Relaxed structures from a DFT study of Rh(acac)(CO)2 adsorbed on Rh(211) precovered with 11.2 H per nm²

They can include metastable forms and reference structures, such as a clean host or a free molecule. Learned potentials proposed many of the starting structures, and made any amorphous part.

A slab (C7H27O4Rh121), relaxed in rev-vdW-DF2 with the first 60 atoms held:
159
Lattice="13.4753 0 0 -2.6951 13.2031 0 0 0 25" pbc="T T F"
Rh 6.738 0 6
Rh -0.27 1.32 6
Rh 6.199 2.641 6
Rh -0.808 3.961 6
Rh 5.66 5.281 6
Rh -1.347 6.601 6
Rh 5.121 7.922 6
Rh -1.887 9.242 6
Rh 4.582 10.562 6
Rh -2.426 11.883 6
Rh 2.156 0.44 6.778
Rh 8.624 1.76 6.778
Rh 1.617 3.081 6.778
Rh 8.085 4.401 6.778
Rh 1.078 5.721 6.778
Rh 7.546 7.042 6.778
Rh 0.539 8.362 6.778
Rh 7.007 9.682 6.778
Rh 0 11.002 6.778
Rh 6.468 12.323 6.778
Rh 11.05 0.88 7.556
Rh 4.043 2.2 7.556
Rh 10.511 3.521 7.556
Rh 3.504 4.841 7.556
Rh 9.972 6.161 7.556
Rh 2.965 7.482 7.556
Rh 9.433 8.802 7.556
Rh 2.426 10.122 7.556
Rh 8.894 11.443 7.556
Rh 1.887 12.763 7.556
Rh 0 0 8.334
Rh 6.468 1.32 8.334
Rh -0.539 2.641 8.334
Rh 5.929 3.961 8.334
Rh -1.078 5.281 8.334
Rh 5.39 6.601 8.334
Rh -1.617 7.922 8.334
Rh 4.851 9.242 8.334
Rh -2.156 10.562 8.334
Rh 4.312 11.883 8.334
Rh 8.894 0.44 9.112
Rh 1.887 1.76 9.112
Rh 8.355 3.081 9.112
Rh 1.347 4.401 9.112
Rh 7.816 5.721 9.112
Rh 0.808 7.042 9.112
Rh 7.277 8.362 9.112
Rh 0.27 9.682 9.112
Rh 6.738 11.002 9.112
Rh -0.269 12.323 9.112
Rh 4.312 0.88 9.89
Rh 10.78 2.2 9.89
Rh 3.773 3.521 9.89
Rh 10.241 4.841 9.89
Rh 3.234 6.161 9.89
Rh 9.702 7.482 9.89
Rh 2.695 8.802 9.89
Rh 9.163 10.122 9.89
Rh 2.156 11.443 9.89
Rh 8.624 12.763 9.89
Rh 13.191 1.314 10.648
Rh 6.189 2.643 10.643
Rh 12.654 3.957 10.64
Rh 5.641 5.275 10.643
Rh 12.106 6.599 10.64
Rh 5.107 7.916 10.649
Rh 11.576 9.248 10.636
Rh 4.559 10.565 10.643
Rh 11.03 11.881 10.643
Rh 6.725 0 10.655
Rh 2.131 0.436 11.422
Rh 8.6 1.764 11.431
Rh 1.591 3.07 11.416
Rh 8.068 4.402 11.423
Rh 1.061 5.716 11.398
Rh 7.526 7.034 11.423
Rh 0.521 8.357 11.4
Rh 6.971 9.672 11.427
Rh -0.023 11.004 11.415
Rh 6.438 12.321 11.426
Rh 11.042 0.893 12.199
Rh 4.046 2.202 12.185
Rh 10.519 3.525 12.188
Rh 3.501 4.853 12.213
Rh 9.971 6.165 12.185
Rh 2.966 7.46 12.209
Rh 9.441 8.81 12.186
Rh 2.417 10.104 12.207
Rh 8.876 11.441 12.192
Rh 1.876 12.757 12.204
Rh 6.431 1.328 13.028
Rh -0.541 2.685 13.042
Rh 5.915 3.996 13.008
Rh -1.062 5.289 12.985
Rh 5.393 6.583 13.015
Rh 11.849 7.925 12.967
Rh 4.805 9.245 13.011
Rh 11.313 10.524 13.013
Rh 4.313 11.839 13.05
Rh 10.736 13.186 13.026
Rh 1.333 4.431 13.714
Rh 0.786 7.043 13.7
Rh 0.232 9.637 13.717
Rh 8.868 0.433 13.778
Rh 1.867 1.763 13.774
Rh 8.357 3.119 13.782
Rh 7.795 5.73 13.772
Rh 7.275 8.358 13.779
Rh 6.702 10.988 13.757
Rh -0.312 12.299 13.786
H 7.136 0.136 14.179
H 0.162 1.355 14.174
H 6.61 2.752 14.179
H 5.517 7.998 14.169
H -2.033 11.913 14.202
Rh 4.292 0.873 14.492
Rh 10.768 2.211 14.503
Rh 3.792 3.497 14.467
Rh 10.29 4.852 14.539
Rh 9.736 7.556 14.523
Rh 2.633 8.775 14.466
Rh 9.165 10.159 14.463
Rh 2.116 11.41 14.494
Rh 8.597 12.761 14.487
Rh 3.225 6.152 14.561
H 3.846 11.258 14.642
H 12.313 2.958 14.67
H 2.006 3.177 14.91
H 7.384 9.749 14.943
H 0.364 11.058 14.947
H 2.522 0.512 14.951
H 9.014 1.834 14.953
H 8.495 4.478 14.97
H 4.473 5.021 15.034
H 7.92 7.14 14.953
H 6.81 12.397 14.952
Rh -1.336 6.667 15.377
H 11.52 0.97 15.497
H 4.591 2.296 15.482
H 9.424 11.587 15.473
H 2.328 12.837 15.498
C 10.877 8.078 16.052
C 11.122 5.167 16.296
H 0.249 4.126 16.509
O 0.503 6.813 16.487
H 5.391 8.39 16.502
O 2.785 8.612 16.46
C 3.438 7.493 16.639
C 2.793 6.207 16.731
C 1.365 5.94 16.787
H 5.42 6.664 16.993
O 10.923 8.823 16.963
C 4.874 7.612 17.08
H 3.41 5.425 17.178
C 0.923 4.58 17.252
H 1.765 3.901 17.433
O 11.096 4.75 17.396
H 4.877 7.928 18.138
H 0.337 4.703 18.176

A slab (C7H27O4Rh121), relaxed in rev-vdW-DF2 with the first 60 atoms held:
159
Lattice="13.4753 0 0 -2.6951 13.2031 0 0 0 25" pbc="T T F"
Rh 6.738 0 6
Rh -0.27 1.32 6
Rh 6.199 2.641 6
Rh -0.808 3.961 6
Rh 5.66 5.281 6
Rh -1.347 6.601 6
Rh 5.121 7.922 6
Rh -1.887 9.242 6
Rh 4.582 10.562 6
Rh -2.426 11.883 6
Rh 2.156 0.44 6.778
Rh 8.624 1.76 6.778
Rh 1.617 3.081 6.778
Rh 8.085 4.401 6.778
Rh 1.078 5.721 6.778
Rh 7.546 7.042 6.778
Rh 0.539 8.362 6.778
Rh 7.007 9.682 6.778
Rh 0 11.002 6.778
Rh 6.468 12.323 6.778
Rh 11.05 0.88 7.556
Rh 4.043 2.2 7.556
Rh 10.511 3.521 7.556
Rh 3.504 4.841 7.556
Rh 9.972 6.161 7.556
Rh 2.965 7.482 7.556
Rh 9.433 8.802 7.556
Rh 2.426 10.122 7.556
Rh 8.894 11.443 7.556
Rh 1.887 12.763 7.556
Rh 0 0 8.334
Rh 6.468 1.32 8.334
Rh -0.539 2.641 8.334
Rh 5.929 3.961 8.334
Rh -1.078 5.281 8.334
Rh 5.39 6.601 8.334
Rh -1.617 7.922 8.334
Rh 4.851 9.242 8.334
Rh -2.156 10.562 8.334
Rh 4.312 11.883 8.334
Rh 8.894 0.44 9.112
Rh 1.887 1.76 9.112
Rh 8.355 3.081 9.112
Rh 1.347 4.401 9.112
Rh 7.816 5.721 9.112
Rh 0.808 7.042 9.112
Rh 7.277 8.362 9.112
Rh 0.27 9.682 9.112
Rh 6.738 11.002 9.112
Rh -0.269 12.323 9.112
Rh 4.312 0.88 9.89
Rh 10.78 2.2 9.89
Rh 3.773 3.521 9.89
Rh 10.241 4.841 9.89
Rh 3.234 6.161 9.89
Rh 9.702 7.482 9.89
Rh 2.695 8.802 9.89
Rh 9.163 10.122 9.89
Rh 2.156 11.443 9.89
Rh 8.624 12.763 9.89
Rh 13.197 1.319 10.635
Rh 6.183 2.64 10.648
Rh 12.657 3.956 10.643
Rh 5.643 5.275 10.645
Rh 12.107 6.6 10.643
Rh 11.575 9.248 10.644
Rh 4.566 10.565 10.642
Rh 11.03 11.886 10.646
Rh 5.108 7.917 10.652
Rh 4.028 13.201 10.655
Rh 2.134 0.434 11.415
Rh 8.597 1.76 11.428
Rh 1.599 3.075 11.402
Rh 8.065 4.397 11.423
Rh 1.062 5.723 11.398
Rh 7.524 7.031 11.426
Rh 0.518 8.362 11.417
Rh 6.978 9.672 11.428
Rh -0.02 11.004 11.414
Rh 6.44 12.321 11.426
Rh 11.054 0.89 12.182
Rh 4.04 2.199 12.189
Rh 10.52 3.519 12.183
Rh 3.498 4.852 12.212
Rh 9.969 6.16 12.187
Rh 2.963 7.462 12.218
Rh 9.431 8.802 12.192
Rh 2.428 10.105 12.215
Rh 8.881 11.433 12.193
Rh 1.88 12.754 12.204
Rh 13.439 0.035 13.007
Rh 6.432 1.318 13.032
Rh -0.536 2.652 13.005
Rh 5.914 3.988 13.016
Rh -1.072 5.272 12.986
Rh 5.387 6.575 13.018
Rh 11.831 7.894 12.991
Rh 4.815 9.244 13.015
Rh 11.286 10.563 13.023
Rh 4.33 11.844 13.056
Rh 1.809 1.767 13.739
Rh 1.308 4.411 13.706
Rh 0.774 7.002 13.724
Rh 8.902 0.44 13.787
Rh 8.368 3.099 13.784
Rh 7.79 5.713 13.771
Rh 7.273 8.344 13.787
Rh 0.243 9.672 13.764
Rh 6.717 10.988 13.762
Rh -0.316 12.337 13.776
H 7.168 0.132 14.179
H 6.614 2.74 14.181
H 5.505 7.995 14.173
H -1.501 9.359 14.173
H -2.05 11.995 14.188
Rh 10.838 2.195 14.45
Rh 4.276 0.887 14.49
Rh 3.769 3.491 14.462
Rh 10.287 4.807 14.526
Rh 9.729 7.514 14.546
Rh 2.693 8.779 14.481
Rh 9.154 10.134 14.476
Rh 2.127 11.441 14.496
Rh 8.641 12.764 14.477
Rh 3.218 6.138 14.562
H 3.849 11.273 14.652
H 2.492 0.534 14.94
H 9.029 1.849 14.941
H 1.967 3.168 14.895
H 0.815 8.456 14.871
H 8.483 4.465 14.966
H 4.466 5.005 15.022
H 7.922 7.128 14.966
H 7.375 9.741 14.952
H 0.373 11.095 14.952
H 6.838 12.4 14.95
H 11.776 1.006 15.362
Rh -1.334 6.548 15.421
H 4.565 2.303 15.49
H 9.446 11.563 15.463
H 2.346 12.87 15.491
C 10.796 7.856 16.175
C 11.204 4.97 16.258
H 5.425 8.368 16.533
O 2.832 8.599 16.505
H 0.345 4.042 16.564
O 0.495 6.74 16.608
C 2.821 6.188 16.739
C 3.47 7.478 16.668
C 1.397 5.894 16.851
H 5.456 6.626 16.961
C 4.914 7.572 17.09
H 3.455 5.406 17.163
O 10.789 8.506 17.155
C 1.015 4.51 17.303
O 11.232 4.458 17.319
H 1.884 3.86 17.46
H 0.439 4.597 18.238
H 4.935 7.847 18.159

A slab (C7H27O4Rh121), relaxed in rev-vdW-DF2 with the first 60 atoms held:
159
Lattice="13.4753 0 0 -2.6951 13.2031 0 0 0 25" pbc="T T F"
Rh 6.738 0 6
Rh -0.27 1.32 6
Rh 6.199 2.641 6
Rh -0.808 3.961 6
Rh 5.66 5.281 6
Rh -1.347 6.601 6
Rh 5.121 7.922 6
Rh -1.887 9.242 6
Rh 4.582 10.562 6
Rh -2.426 11.883 6
Rh 2.156 0.44 6.778
Rh 8.624 1.76 6.778
Rh 1.617 3.081 6.778
Rh 8.085 4.401 6.778
Rh 1.078 5.721 6.778
Rh 7.546 7.042 6.778
Rh 0.539 8.362 6.778
Rh 7.007 9.682 6.778
Rh 0 11.002 6.778
Rh 6.468 12.323 6.778
Rh 11.05 0.88 7.556
Rh 4.043 2.2 7.556
Rh 10.511 3.521 7.556
Rh 3.504 4.841 7.556
Rh 9.972 6.161 7.556
Rh 2.965 7.482 7.556
Rh 9.433 8.802 7.556
Rh 2.426 10.122 7.556
Rh 8.894 11.443 7.556
Rh 1.887 12.763 7.556
Rh 0 0 8.334
Rh 6.468 1.32 8.334
Rh -0.539 2.641 8.334
Rh 5.929 3.961 8.334
Rh -1.078 5.281 8.334
Rh 5.39 6.601 8.334
Rh -1.617 7.922 8.334
Rh 4.851 9.242 8.334
Rh -2.156 10.562 8.334
Rh 4.312 11.883 8.334
Rh 8.894 0.44 9.112
Rh 1.887 1.76 9.112
Rh 8.355 3.081 9.112
Rh 1.347 4.401 9.112
Rh 7.816 5.721 9.112
Rh 0.808 7.042 9.112
Rh 7.277 8.362 9.112
Rh 0.27 9.682 9.112
Rh 6.738 11.002 9.112
Rh -0.269 12.323 9.112
Rh 4.312 0.88 9.89
Rh 10.78 2.2 9.89
Rh 3.773 3.521 9.89
Rh 10.241 4.841 9.89
Rh 3.234 6.161 9.89
Rh 9.702 7.482 9.89
Rh 2.695 8.802 9.89
Rh 9.163 10.122 9.89
Rh 2.156 11.443 9.89
Rh 8.624 12.763 9.89
Rh 13.194 1.315 10.639
Rh 6.183 2.64 10.649
Rh 12.654 3.96 10.639
Rh 5.642 5.275 10.645
Rh 12.105 6.6 10.641
Rh 11.576 9.249 10.639
Rh 4.559 10.563 10.647
Rh 11.029 11.884 10.648
Rh 5.108 7.917 10.652
Rh 4.029 13.201 10.657
Rh 2.131 0.435 11.416
Rh 8.599 1.761 11.43
Rh 1.595 3.074 11.407
Rh 8.068 4.398 11.424
Rh 1.063 5.719 11.395
Rh 7.525 7.032 11.425
Rh 0.518 8.361 11.408
Rh 6.976 9.672 11.425
Rh -0.021 11.007 11.408
Rh 6.439 12.321 11.427
Rh 11.054 0.892 12.197
Rh 4.04 2.199 12.19
Rh 10.521 3.521 12.19
Rh 3.5 4.852 12.213
Rh 9.969 6.161 12.187
Rh 2.965 7.461 12.218
Rh 9.44 8.805 12.188
Rh 2.419 10.101 12.219
Rh 8.877 11.435 12.191
Rh 1.877 12.753 12.206
Rh 13.435 0.023 13.015
Rh 6.432 1.322 13.036
Rh -0.519 2.66 13.004
Rh 5.915 3.992 13.014
Rh -1.069 5.283 12.981
Rh 5.391 6.578 13.02
Rh 11.838 7.921 12.973
Rh 4.812 9.244 13.018
Rh 11.305 10.532 13.01
Rh 4.317 11.84 13.058
Rh 1.825 1.759 13.741
Rh 1.324 4.42 13.706
Rh 0.77 7.014 13.708
Rh 0.206 9.663 13.732
Rh 8.889 0.432 13.779
Rh 8.374 3.109 13.782
Rh 7.796 5.721 13.773
Rh 7.279 8.35 13.783
Rh 6.708 10.983 13.759
Rh -0.328 12.318 13.773
H 7.153 0.136 14.183
H 6.618 2.744 14.179
H 5.515 7.997 14.175
H -2.048 11.954 14.192
Rh 4.275 0.878 14.491
Rh 10.823 2.2 14.504
Rh 3.777 3.488 14.465
Rh 10.296 4.836 14.536
Rh 9.744 7.542 14.534
Rh 2.678 8.779 14.482
Rh 9.169 10.146 14.465
Rh 2.111 11.426 14.498
Rh 8.624 12.75 14.48
Rh 3.217 6.14 14.563
H 12.468 2.702 14.69
H 3.835 11.27 14.653
H 2.492 0.521 14.937
H 9.057 1.845 14.946
H 1.987 3.17 14.895
H 0.788 8.452 14.856
H 7.382 9.742 14.945
H 0.348 11.077 14.943
H 6.824 12.395 14.947
H 8.496 4.47 14.968
H 4.472 5.012 15.015
H 7.922 7.132 14.955
Rh -1.317 6.616 15.396
H 11.547 0.949 15.499
H 4.572 2.294 15.488
H 9.442 11.573 15.472
H 2.317 12.85 15.501
C 10.884 8.025 16.074
C 11.153 5.096 16.287
H 5.428 8.333 16.528
O 2.836 8.588 16.5
H 0.274 4.071 16.566
O 0.487 6.754 16.623
C 2.807 6.175 16.737
C 3.464 7.46 16.666
C 1.379 5.894 16.847
H 5.443 6.594 16.97
O 10.942 8.759 16.992
C 4.91 7.545 17.09
H 3.433 5.386 17.158
C 0.983 4.509 17.285
H 1.842 3.836 17.395
O 11.15 4.647 17.375
H 0.448 4.591 18.245
H 4.929 7.83 18.156
